DFT results

formula; case; functional; remark; log10[uptake rate on Ru(0001) / uptake rate on SiO2] at 150 °C
bare Ru(0001) as against amorphous SiO2 with 4.1 × 10¹⁴ OH/cm²; "initial uptake of tricarbonyl(trimethylenemethane)ruthenium after the inhibitor butylamine (100 Pa; a full layer wherever it stays), precursor at 10 Pa"; transition-state theory on rev-vdW-DF2//r2SCAN+rVV10 (no better than guessing on published processes); "this method missed its lab check on sticking probabilities; first steps on ideal surfaces, not a film's selectivity; one patch of a glass that a learned potential made; the reference surface relaxed to a lower form; the slab has a lower form; this approach missed its lab check on selectivity; uptake on Ru(0001) is rough"; 4.1